First-principles data

hexagonal La₂O₃(0001) hydroxylated to 10.0 OH groups/nm², F atom (in ClF, which has no bond to the surface; bonded to Cl) of reacted ClF3 (split into ClF2 (on La) and F (on La)), coverage 0.83 per nm² | r2SCAN+rVV10 (remark: one of several forms of this termination; the surface is metastable, as it has a lower form; other products may be lower) | bonded F–Cl distance 1.74 Å | height along the surface normal, measured from the adsorbate-free slab's topmost heavy atom 2.1 Å